Formula, System, Method, Remark, Result
a-InGaZnO4, "Ga atom (neighbours O at 1.79, 1.85 and 1.89 Å; H at 1.61 Å; nearest metal Ga at 2.99 Å; 1.61 Å from the defect) at an O vacancy holding one H (charge +1; as H on metal; the missing O was bonded to 1 In, 1 Ga and 2 Zn; nearest metals Ga at 1.9 Å, Zn at 2.3 Å, Zn at 2.4 Å, In at 2.5 Å and Zn at 3.2 Å)", DFT (r2SCAN), such values missed their lab check; a learned potential made the glass, quadrupole coupling C_Q of ⁷¹Ga -15.5 MHz; field-gradient asymmetry η 0.77
gas-phase oxidative addition Ir(C2H4)Cp + CH3OH → IrH(C2H4)(CH3O)Cp, -, transition-state theory with Eckart tunneling on PBE0-D3(BJ)//ωB97X-D3(BJ), "the same calculation in ωB97M-V missed its lab check on rates; overstated, as the saddle lies below the reactants; may be far slower at low pressure", "log10 of the rate constant in cm³ molecule⁻¹ s⁻¹ (100 °C, high-pressure limit) -14.1; log10 of the rate constant in cm³ molecule⁻¹ s⁻¹ (200 °C, high-pressure limit) -14.2; log10 of the rate constant in cm³ molecule⁻¹ s⁻¹ (300 °C, high-pressure limit) -14.3; log10 of the rate constant in cm³ molecule⁻¹ s⁻¹ (400 °C, high-pressure limit) -14.3"
pristine am-Al2O3 surface, "Al atom (bonded to 2 C and Cl, and to O of the surface) of intact adsorbed AlMe2Cl, coverage 0.90 per nm²", PBEsol ΔSCF on r2SCAN+rVV10 geometries, "its lab check passed, but had no case like this; one small patch, and a learned potential made the glass; at best metastable, as a reacted form is lower", core-level Al 2p3/2 binding-energy shift (relative to the substrate's own line) -0.76 eV
Si–N bond cleavage in SiH3-NHSiH3 (a cluster model of H-rich nitride or polysilazane) by HF2⁻ in aqueous solution, "3 further explicit waters, etchant at 1 mol/L, associative path", LC-ωPBE-D3(BJ)/SMD//B3LYP-D4, this method missed its lab check, "Gibbs energy of the reactant complex relative to the separated reactants (25 °C) 28.7 kJ/mol; Gibbs energy of the first transition state relative to the separated reactants (Si-F forms and H transfer, 25 °C) 47.2 kJ/mol; Gibbs energy of the intermediate relative to the separated reactants (adduct, 25 °C) -9.6 kJ/mol; Gibbs energy of the product complex relative to the separated reactants (25 °C) -18.6 kJ/mol"
reaction MoCp(CO)2(NO)* → Mo(CO)2(NO)* + (Cp)* on Mo(110) precovered with 11.4 H per nm², 1.75 nm² cell, r2SCAN+rVV10//rev-vdW-DF2, the same calculation in rev-vdW-DF2 missed its lab check on clean surfaces' barriers; an adsorbed state may be short-lived; DFT didn't follow the whole path, activation barrier from the adsorbed reactant 4.64 eV
wurtzite CoO(0001) with 5.7 bridging OH per nm² (a model of cobalt's native oxide), "tricarbonyl(trimethylenemethane)ruthenium adsorbed on a full inhibitor layer of acetylacetone (enol) (bound by Hacac + OH* → C5H7O2* + H2O; 2.8 per nm²), 1.40 nm² cell", transition-state theory on rev-vdW-DF2//r2SCAN+rVV10, not checked against measurements; this method nearly closes the oxide's gap; with estimated vibrations, log10 of the rate constant of molecular desorption in s⁻¹ (150 °C) 12.8
"adsorbed CF4 on TMS-capped α-cristobalite SiO2(101), 2.4 O-TMS/nm² and 2.4 OH/nm²", "coverage 0.61 per nm², intact", r2SCAN+rVV10, not checked against measurements; one of several forms of this termination, adsorption energy (negative if bound) -0.31 eV
a shorted capacitor of tetragonal (P4mm) BaTiO3 (001) between RuO2-ended SrRuO3(001) electrodes, "17 cation planes thick, ending in BaO, cubic perovskite SrRuO3 strained to fit the film, abrupt single-domain model, with Pb in place of all the outermost cations at its top interface, polarized away from the top interface", PBEsol with a finer k-mesh on r2SCAN+rVV10 geometries, "the same calculation in HSE06 missed its lab check; a band edge is near the Fermi level in r2SCAN+rVV10, so carriers may spill into the film", electron barrier (interface that the polarization points away from) 0.67 eV; electron barrier (interface that the polarization points toward) 0.05 eV; hole barrier (interface that the polarization points away from) 1.14 eV; hole barrier (interface that the polarization points toward) 1.76 eV